{"compound": "SiHMe3 adsorbed on bare MgO(100)", "system": "coverage 0.71 per nm², intact", "method": "r²SCAN+rVV10", "remark": "not checked against measurements", "binding energy to the surface (negative if bound) [eV]": -0.48}
{"compound": "CH₃CH₂CH₂CH₃/Ni(111) adsorption system", "method": "optB88-vdW//rev-vdW-DF2", "remark": "the same calculation in rev-vdW-DF2 missed its lab check", "ΔE_ads (negative for stable adsorption) [eV]": -0.57, "formation energy referenced to gas-phase CH₄ and H₂ [eV]": 1.39}
{"compound": "BCl₃/Mo(111) adsorption system", "method": "RPBE//rev-vdW-DF2", "remark": "the same calculation in rev-vdW-DF2 missed its lab check", "ΔE_ads (negative for stable adsorption) [eV]": -1.54, "ΔEf (vs. HCl(g), BH₃(g), H₂(g)) [eV]": -3.67}
{"compound": "Ni(acac)2 adsorbed on Ni/Si-terminated NiSi(111) precovered with 1.3 acac per nm²", "system": "1.54 nm² cell, acac: acetylacetonate", "method": "optB88-vdW//rev-vdW-DF2", "remark": "the same calculation in rev-vdW-DF2 missed its lab check on clean surfaces", "ΔE_ads (negative for stable adsorption) [eV]": -2.14}
{"compound": "EtOH adsorbed on TiN(111), with a full layer of O in the places of the next N, and H on one O in three", "system": "coverage 1.08 × 10¹⁴ cm⁻², molecular state", "method": "vdW-DF2", "remark": "not checked against measurements; an idealized termination", "binding energy to the surface (negative if bound) [eV]": -0.67}
{"compound": "AlH₃/Co(0001) adsorption system", "method": "optB88-vdW//rev-vdW-DF2", "remark": "the same calculation in rev-vdW-DF2 missed its lab check; some starts fell apart, so it may be short-lived", "ΔE_ads (negative for stable adsorption) [eV]": -2.25, "ΔE_form with Al(s) and H₂(g) as reference states [eV]": -1.04}
{"compound": "SiH2(NHtBu)2 adsorbed on β-Si3N4(0001) with 6.0 OH and 6.0 NH per nm²", "system": "coverage 0.67 × 10¹⁴ cm⁻², molecular state", "method": "RPBE-D3//r²SCAN+rVV10", "remark": "not checked against measurements; the surface is metastable, as it has a lower form", "binding energy to the surface (negative if bound) [eV]": -0.85}
{"compound": "SnCl₄ adsorbed on silicon (100)-(2×1) terminated with one Cl per dimer atom", "system": "coverage 0.85 × 10¹⁴ cm⁻², molecular state", "method": "ωB97M-V//r²SCAN+rVV10", "remark": "not checked against measurements", "binding energy to the surface (negative if bound) [eV]": -0.37}
{"compound": "Si(OEt)4 adsorbed on fluorinated monoclinic HfO2(-111), with 18.3 F per nm²", "system": "coverage 0.76 × 10¹⁴ cm⁻², molecular state", "method": "RPBE-D3//r²SCAN+rVV10", "remark": "not checked against measurements; the surface is metastable, as it has a lower form; a bond of the surface opens", "binding energy to the surface (negative if bound) [eV]": -2.43}
{"compound": "acetic acid adsorbed on Ge(100)-(2×1), with one Cl on each dimer atom", "system": "coverage 0.78 per nm², intact", "method": "rev-vdW-DF2//r²SCAN+rVV10", "remark": "not checked against measurements", "binding energy to the surface (negative if bound) [eV]": -0.44}
{"compound": "trisilylamine adsorbed on bare α-Al2O3(0001)", "system": "coverage 0.73 × 10¹⁴ cm⁻², molecular state", "method": "ωB97M-V//r²SCAN+rVV10", "remark": "not checked against measurements; at best metastable, as a reacted form is lower in r2SCAN+rVV10", "binding energy to the surface (negative if bound) [eV]": -2.04}
{"compound": "surface-bound SiCl₂ on silicon-terminated tetragonal WSi₂(112)", "method": "RPBE//rev-vdW-DF2", "remark": "the same calculation in rev-vdW-DF2 missed its lab check", "ΔE_ads (negative for stable adsorption) [eV]": -1.48, "ΔEf (vs. HCl(g), SiH₄(g), H₂(g)) [eV]": -1.56}
{"compound": "SiHCl3 adsorbed on bare α-quartz SiO2(0001), closed by siloxane bridges", "system": "coverage 0.70 per nm², intact", "method": "r²SCAN+rVV10", "remark": "not checked against measurements", "binding energy to the surface (negative if bound) [eV]": -0.32}
{"compound": "AlH₂(CH₂CHCH₂)/IrAl(110) with mixed Al/Ir termination", "method": "RPBE//rev-vdW-DF2", "remark": "the same calculation in rev-vdW-DF2 missed its lab check; a bond is so stretched that an adsorbate may be little more than its pieces", "ΔE_ads (negative for stable adsorption) [eV]": -2.96, "formation energy relative to Al(s), CH₄(g) and H₂(g) [eV]": 1.39}
{"compound": "HI adsorbed on bare W(110)", "system": "coverage 0.88 per nm², intact", "method": "RPBE", "remark": "the same calculation in r2SCAN+rVV10 missed its lab check; at best metastable, as a reacted form is lower in r2SCAN+rVV10", "binding energy to the surface (negative if bound) [eV]": -0.30}
{"compound": "O₂/RhAl(110) with mixed Al/Rh termination", "method": "optB88-vdW//rev-vdW-DF2", "remark": "the same calculation in rev-vdW-DF2 missed its lab check; some starts fell apart, so it may be short-lived", "ΔE_ads (negative for stable adsorption) [eV]": -1.65, "formation energy referenced to gas-phase H₂O and H₂ [eV]": 3.12}